Simulation summary

Crystal & Space group & Method & Result \\
\hline
AlS$_2$Sn & P3m1, No. 156 & r²SCAN+rVV10 & occupied S 3p band centre relative to E$_F$ -2.78 eV \\
As$_2$La$_6$Se$_3$Te & C2/m, No. 12 & r²SCAN+rVV10 & occupied As 4p band centre relative to E$_F$ -2.68 eV; Te 5s orbital occupancy per atom 1.5; occupied Te 5s band centre relative to E$_F$ -12.20 eV; Te 5p orbital occupancy per atom 4.3; occupied Te 5p band centre relative to E$_F$ -3.94 eV; Se 4p orbital occupancy per atom 4.5 \\